the study of a defect (r2SCAN+rVV10, against HSE06's band edges) gives the H_i defect in Li2Cd13Sn2Te16 [P-42m] a defect formation energy for a midgap Fermi level, minimized over the allowed atomic chemical potentials of 0.85 eV.
the study of a defect (r2SCAN+rVV10, against HSE06's band edges) gives the H_i defect in PbS [Pnma] a defect formation energy for a midgap Fermi level, minimized over the allowed atomic chemical potentials of 1.31 eV.